| Compound | Space group | Theory | Nearest-neighbour P–O distance [Å] | Nearest-neighbour V–O distance [Å] | Nearest-neighbour Cd–O distance [Å] |
|---|---|---|---|---|---|
| monoclinic Cd<sub>2</sub>VO<sub>7</sub>P | Cm, monoclinic | r²SCAN | 1.53 | 1.68 | 2.20 |